Simulation summary

According to DFT (PBEsol), YTi₂ in R-3m (on the lattice of YSc2) has a resistivity times mean free path, ρλ (along c) of 24.70 10⁻¹⁶ Ω m².

At the DFT (r2SCAN) level, Ca₄AgZn in P4/mmm shows a resistivity times mean free path, ρλ (along c) of 15.03 10⁻¹⁶ Ω m².

At the DFT (r2SCAN) level, Pt₂CdAl in P4/mmm shows a resistivity times mean free path, ρλ (along c) of 10.31 10⁻¹⁶ Ω m².

At the DFT (r2SCAN) level, Ta2Rh in I4/mcm (on the lattice of Ta2Co) shows a resistivity times mean free path, ρλ (along c) of 13.38 10⁻¹⁶ Ω m².

According to DFT (r2SCAN), HfAu₅ in P-62m has a resistivity times mean free path, ρλ (along c) of 9.026 10⁻¹⁶ Ω m².

According to DFT (r2SCAN), Sr₃InO in Pm-3m (+2% biaxial strain in the (001) plane, other dimensions held) has a resistivity times mean free path, ρλ (along c) of 19.49 10⁻¹⁶ Ω m², an energy relative to the unstrained cell of 5.658 meV/atom and a mean in-plane stress, positive in tension of 1.559 GPa.

At the DFT (r2SCAN) level, BaMgGa in P4/nmm (on the lattice of BaMgSi) shows a resistivity times mean free path, ρλ (along c) of 137.8 10⁻¹⁶ Ω m².

According to DFT (r2SCAN), V2Pd2C in R-3m has a resistivity times mean free path, ρλ (along c) of 17.92 10⁻¹⁶ Ω m².

According to DFT (r2SCAN), Ta₃Pd₂Zn in P4mm has a resistivity times mean free path, ρλ (along c) of 31.55 10⁻¹⁶ Ω m².

At the DFT (r2SCAN) level, SrPt₂SiAl in I-4m2 (on the lattice of SrPt2GaAl) shows a resistivity times mean free path, ρλ (along c) of 35.52 10⁻¹⁶ Ω m².

At the DFT (r2SCAN) level, Hf₂IrAl₃ in R-3m shows a resistivity times mean free path, ρλ (along c) of 12.90 10⁻¹⁶ Ω m².

According to DFT (r2SCAN), La₂Pd₂GeAs in P-6m2 has a resistivity times mean free path, ρλ (along c) of 50.97 10⁻¹⁶ Ω m².